Task: estimate the PET-MAD-S 1.6+D3(BJ) (machine-learned potential) result for C<sub>12</sub>H<sub>4</sub>P<sub>2</sub>Se<sub>2</sub> (P-1, triclinic) (at a pressure of 6 GPa).
Answer: atomic volume 10.9 Å3/atom

Q: What does PBEsol give for Hg<sub>3</sub>Mg<sub>2</sub>CaO<sub>6</sub> (C2/m, monoclinic)?
A: The atomic volume is 14.4 Å3/atom.

Q: What does PBEsol give for SnNiLa<sub>2</sub>O<sub>6</sub> (P4/mmm, tetragonal) (at a pressure of 4.5 GPa) (remark: doubtful)?
A: The atomic volume is 12.1 Å3/atom.

Task: estimate the r2SCAN result for Cs2SiH6 (Fm-3m) (-1% uniaxial strain along [001]).
Answer: atomic volume 17.1 Å3/atom